DFT results

[HSE06] ScSeH (P-6m2): computed smallest direct gap = 1.498 eV, hole conductivity effective mass (directional harmonic mean) = 0.147 m0, Hill shear modulus = 78.03 GPa, VRH-averaged elastic modulus E = 185.9 GPa, elastic tensor component C11 = 202.5 GPa, elastic tensor component C12 = 57.80 GPa
[MACE-MPA-0 (machine-learned potential)] La5SbP4 (Immm): volume per atom = 29 A^3/atom
[PET-MAD-S 1.6 (machine-learned potential)] Zr4TiV3As4 (C2/m): formation energy from the elements = -1.0 eV atom⁻¹
[PBEsol] CrAs2 (C2/m), uniaxially strained by +3% along [001]: lowest zone-centre optic mode frequency (negative when imaginary) = 129.0 cm^-1
[r2SCAN+D3(BJ)] Sn6SiGe5 (Cm): volume per atom = 28 A^3/atom
[HSE06] SnMo2CGe2 (I-4m2) (remark: without LO-TO splitting): maximum zone-center phonon frequency (no LO-TO splitting) = 658 cm^-1
[HSE06] TiMo2CN2 (P3m1): DOS spin polarization near EF = -57.35 %, Hill shear modulus = 236.2 GPa, VRH-averaged elastic modulus E = 577.8 GPa, elastic tensor component C11 = 663.4 GPa, elastic tensor component C12 = 208.0 GPa, elastic tensor component C13 = 136.5 GPa
[PBEsol] TiAu2 (I4/mmm), biaxial ε∥ = +1.2%, (100) plane: electronic density of states near the Fermi level (within about 0.2 eV) = 0.606 states/eV per atom, Fermi velocity averaged over the Fermi surface = 2.187 10⁵ m/s, DOS spin polarization near EF = 28.44 %, highest spin moment of any atom = 0.269 μB, strain energy = 1.184 meV atom⁻¹, average of the two in-plane principal stresses (tension taken as positive) = 0.991 GPa
[HSE06] BaSrZrNbO6 (F-43m): electronic density of states near the Fermi level (within about 0.2 eV) = 0.191 states/eV per atom
[HSE06] ZnMn4S2Te3 (R3m), fixed ZnCd4S2Te3 cell: highest spin moment of any atom = 4.707 μB
[r2SCAN] HgZn3S2Te2 (P3m1): volume per atom = 25 A^3/atom
[HSE06] NbWRuC3 (Amm2): volume per atom = 10 A^3/atom